- Cs2HfO3 (010) in Cmce, no. 64: r²SCAN+rVV10 surface energy γ 0.25 J/m2